Simulation summary

RhCuZn₂ in P4/mmm was studied in r2SCAN, where its average interband contribution to Im(ε) in the 800–2500 nm range equals 31.
Y₂Cu₂Sn in P4/mbm was studied in r2SCAN, where its average interband contribution to Im(ε) in the 800–2500 nm range equals 32.
Within r2SCAN, LaNiZn₂Ga in P4/mmm is found to have an average interband contribution to Im(ε) in the 800–2500 nm range of 24.
Within r2SCAN, Nb5Ge3 in I4/mcm is found to have an average interband contribution to Im(ε) in the 800–2500 nm range of 39.